Simulation summary

| Compound | Symmetry | Case | Theory | Remark | Result |
|---|---|---|---|---|---|
| orthorhombic Cs2PdAuO4 | Amm2 | (010) facet, 10.4 Å film | BLYP | - | density of states within about 0.2 eV of the Fermi level 0.750 states/eV per atom |
| monoclinic AcHO2 | P2_1/m | (100) facet, 13.0 Å film | LDA | - | ionization potential 4.7 eV |
| monoclinic LiMgLa2Au4Zn4 | C2/m | - | r²SCAN | - | bulk modulus 81 GPa |
| half-Heusler TaCoSn | - | Hf_Ta, 1 in 8 | HSE06 | doubtful | net spin moment of the cell 0.250 μB; largest spin moment on one atom 0.173 μB |
| tetragonal Pt4Pd4Bi | I4/mmm | (110) facet, 12.0 Å film | MS-PBEl | doubtful: it includes the strain energy of another functional's geometry | surface energy 1.9 J/m2 |
| monoclinic MgPb6S7 | C2/m | (001) facet, 9.1 Å film | r²SCAN | - | computed band gap 1.6 eV |
| orthorhombic Sc5Sb4Se | Immm | (010) facet, 8.6 Å film | SOGGA | - | work function 3.8 eV |
| hexagonal Ga2AlSb3 | P6_3mc | V_Ga^0 (site 2 of 2), 36-atom cell, from the pure elements | vdW-DF3-opt2 | doubtful: it includes the strain energy of another functional's geometry | formation energy 1.8 eV |
| monoclinic ordered Zr0.5Ti0.5FeH | C2/m | - | HSE06 | doubtful: the cells may be in different spin or electronic states, so their differences needn't come from the stated change | volume 10 Å³/atom |
| monoclinic ordered In0.125Ga0.5Al0.375As | Pm | Cd_Ga (site 4 of 4), 1 in 16 | r²SCAN+D3(BJ) | doubtful | substitution energy 1.2 eV |
| 3R-LaCuO2 | - | Cr_Cu, 1 in 8 | HSE06 | - | lattice constant a 3.830 Å; lattice constant c 17.18 Å; mean distance from the doped site to its 2 nearest neighbours 1.933 Å; change in volume per atom 0.606 % |
| tetragonal Ag8Ge | I4/mmm | (100) facet, 4.3 Å film | GGA-PBEsol | - | work function 4.3 eV |